First-principles data

Crystal & Case & Functional & Remark & Static permittivity perpendicular to c (at fixed strain) & Static permittivity along c (at fixed strain) \\
\hline
wurtzite AlN with Lu on 16.7% of the cation sites & (0001) film at +1% biaxial strain, one quasi-random Al40Lu8N48 cell & LDA & not checked against measurements & 9.06 & 11.57 \\
wurtzite AlN with Zn on 16.7% of the cation sites and Hf on 16.7% of the cation sites & (0001) film at +1% biaxial strain, one quasi-random Al32Zn8Hf8N48 cell & PBEsol & not checked against measurements & 10.24 & 14.55 \\
AlN (wurtzite), Li content 4.17% and Si content 8.33% of cation sites & zero external stress, random alloy modelled by one Al₄₂Si₄Li₂N₄₈ SQS & r2SCAN & - & 7.92 & 9.36 \\
wurtzite GaN doped with 8.33% In on the cation sites & (0001) film, biaxial strain ε = -3%, one quasi-random cation arrangement in a Ga₄₄In₄N₄₈ cell & LDA & not checked against measurements & 9.32 & 10.66 \\
wurtzite-type Al₀.₇₅Sc₀.₂₅N doped with zinc on 2.08% of the cation sites and oxygen on 2.08% of the anion sites & zero external stress, random alloy modelled by one Al₃₅Sc₁₂ZnN₄₇O SQS & LDA & - & 9.47 & 12.53 \\
wurtzite Zn0.67Mg0.33O with Sc on 4.17% of the cation sites and compensating vacancies on 2.08% of the cation sites & stress-free, one quasi-random Zn29Mg16Sc2O48 cell & PBEsol & not checked against measurements & 7.91 & 11.04 \\
wurtzite Al0.67Sc0.33N with Y on 4.17% of the cation sites & stress-free, one quasi-random Al30Sc16Y2N48 cell & r2SCAN+rVV10 & - & 9.75 & 13.58 \\
wurtzite AlN doped with 8.33% Y on the cation sites & (0001) film, biaxial strain ε = +3%, one quasi-random cation arrangement in an Al₄₄Y₄N₄₈ cell & LDA & not checked against measurements & 9.34 & 11.69 \\